{"formula": "β-N4Si3", "case": "Ge incorporated on the Si sublattice, μ_tot(q = -1) = 1 μB, μ_tot(q = -2) = 0 μB", "xc": "HISS", "remark": "one charge is never the lowest (negative U); it has rearranged away from the named sites; one vibration describes it poorly; such barriers missed their lab check, and real ones can be far lower", "classical capture barrier from the configuration-coordinate curves (electron capture at charge -1) [eV]": 0.59, "Marcus capture barrier (electron capture at charge -1) [eV]": 0.00, "Marcus capture barrier (hole capture at charge -2) [eV]": 0.44}
{"formula": "monoclinic HfO2", "sg": "No. 14", "case": "Rh incorporated on the Hf sublattice, spin magnetic moments of 0 and 1 μB in charge states -3 and -4, respectively, metastable in charge state -3", "xc": "HISS", "remark": "a lower electronic state was found; one charge is never the lowest (negative U); such barriers missed their lab check, and real ones can be far lower", "classical capture barrier from the configuration-coordinate curves (electron capture at charge -3) [eV]": 0.04, "Marcus capture barrier (electron capture at charge -3) [eV]": 0.03}
{"formula": "GaInO4Zn", "sg": "No. 10", "case": "N incorporated on the O sublattice, cation-ordered structure, O site coordinated by 2 Ga + 2 Zn (mean distance 1.99 Å), total magnetic moment 2 μB for q = +3 and 1 μB for q = +2", "xc": "HISS", "remark": "one charge is never the lowest (negative U); the spin is unsure; an unsure charge correction; such barriers missed their lab check, and real ones can be far lower", "classical capture barrier from the configuration-coordinate curves (electron capture at charge +3) [eV]": 0.07, "Marcus capture barrier (electron capture at charge +3) [eV]": 0.10, "classical capture barrier from the configuration-coordinate curves (hole capture at charge +2) [eV]": 0.00, "Marcus capture barrier (hole capture at charge +2) [eV]": 0.00}
{"formula": "Si", "case": "Fe–H complex (Fe_i–H_i), spin magnetic moments of 2 and 3 μB in charge states +1 and 0, respectively, metastable in charge state 0", "xc": "DFT (r2SCAN)", "remark": "one vibration describes it poorly; from an extrapolated curve; such barriers missed their lab check, and real ones can be far lower", "classical capture barrier from the configuration-coordinate curves (electron capture at charge +1) [eV]": 0.02, "classical capture barrier from the configuration-coordinate curves (hole capture at charge 0) [eV]": 0.01}
{"formula": "4H-CSi", "sg": "No. 186", "case": "Mg incorporated on the Si sublattice, Si(k) site, total magnetization 3 μ_B (q = +1) and 2 μ_B (q = 0)", "xc": "HISS", "remark": "such barriers missed their lab check, and real ones can be far lower", "classical capture barrier from the configuration-coordinate curves (hole capture at charge 0) [eV]": 0.01, "Marcus capture barrier (hole capture at charge 0) [eV]": 0.01}
{"formula": "monoclinic O2Zr", "sg": "No. 14", "case": "Li incorporated on the Zr sublattice, μ_tot(q = -2) = 1 μB, μ_tot(q = -3) = 0 μB", "xc": "hybrid DFT (HSE06)", "remark": "one charge is never the lowest (negative U); such barriers missed their lab check, and real ones can be far lower", "classical capture barrier from the configuration-coordinate curves (electron capture at charge -2) [eV]": 1.12}
{"formula": "GaN", "case": "W interstitial, spin magnetic moments of 2 and 1 μB in charge states +2 and +1, respectively, metastable in charge state +2", "xc": "DFT (r2SCAN)", "remark": "the carrier changes its orbital on the way; such barriers missed their lab check, and real ones can be far lower", "classical capture barrier from the configuration-coordinate curves (electron capture at charge +2) [eV]": 0.00, "Marcus capture barrier (electron capture at charge +2) [eV]": 0.01, "Marcus capture barrier (hole capture at charge +1) [eV]": 0.15}
{"formula": "cubic diamond (C)", "case": "F on a lattice site, μ_tot(q = -1) = 2 μB, μ_tot(q = -2) = 1 μB", "xc": "HISS", "remark": "from an extrapolated curve; such barriers missed their lab check, and real ones can be far lower", "classical capture barrier from the configuration-coordinate curves (electron capture at charge -1) [eV]": 0.06}
{"formula": "rutile O2Ti", "case": "Ag incorporated on the Ti sublattice, spin magnetic moments of 1 and 0 μB in charge states 0 and -1, respectively, metastable in charge state 0", "xc": "HISS", "remark": "the spin is unsure; depends on the cell's size; the host also self-traps holes; such barriers missed their lab check, and real ones can be far lower", "classical capture barrier from the configuration-coordinate curves (hole capture at charge -1) [eV]": 0.01, "Marcus capture barrier (hole capture at charge -1) [eV]": 0.01}
{"formula": "α-quartz O2Si", "case": "Ir incorporated on the Si sublattice, spin magnetic moments of 1 and 2 μB in charge states -2 and -3, respectively, metastable in charge state -2", "xc": "HISS", "remark": "a lower electronic state was found; the spin is unsure; an unsure charge correction; such barriers missed their lab check, and real ones can be far lower", "classical capture barrier from the configuration-coordinate curves (electron capture at charge -2) [eV]": 0.00, "Marcus capture barrier (electron capture at charge -2) [eV]": 0.00}
{"formula": "Ge", "case": "Ag on a lattice site, μ_tot(q = +1) = 0 μB, μ_tot(q = 0) = 1 μB", "xc": "hybrid DFT (HSE06)", "remark": "the spin is unsure; the carrier changes its orbital on the way; from an extrapolated curve; such barriers missed their lab check, and real ones can be far lower", "classical capture barrier from the configuration-coordinate curves (hole capture at charge 0) [eV]": 0.01}
{"formula": "bixbyite In2O3", "sg": "No. 206", "case": "vanadium incorporated on the In sublattice, In site, CN = 6 (O), d_avg = 2.19 Å, M = 1 μB (q = +1), 2 μB (q = 0)", "xc": "HISS", "remark": "the carrier changes its orbital on the way; such barriers missed their lab check, and real ones can be far lower", "classical capture barrier from the configuration-coordinate curves (electron capture at charge +1) [eV]": 0.01, "Marcus capture barrier (electron capture at charge +1) [eV]": 0.00}